Simulation summary

## pristine GaAs (110) facet, surface As atom (bonded to 3 Ga and As; 0.2 Å below the adsorbate-free surface's top heavy atom) beside reacted SF6 (split into F3S (with no bond to the surface) and 3 × F (on Ga)), adsorbed at a surface density of 0.74 × 10¹⁴ per cm²
HSE06 ΔSCF on r2SCAN+rVV10 geometries results
remark: its lab check passed, but had no case like this; other products may be lower
core-level As 3d5/2 binding-energy shift (relative to the substrate's own line): 0.28 eV